* Ta(CH3)3Cl2···CH3C(O)OH reactant complex on the gas-phase protonolysis pathway to Ta(CH3C(O)O)(CH3)3Cl + HCl, S = 0: ωB97X-D3(BJ) Ta-Cl internuclear distance for the bond broken in going from reactants to products 2.40 angstrom, Ta–Cl Mayer BO (bond cleaved in the reaction) 0.92, H-O internuclear distance for the bond broken in going from reactants to products 0.99 angstrom, H–O Mayer BO (bond cleaved in the reaction) 0.90, tantalum–oxygen distance for the bond that the reaction forms 2.42 angstrom, bond order (Mayer) of the Ta–O bond formed on going from reactants to products 0.25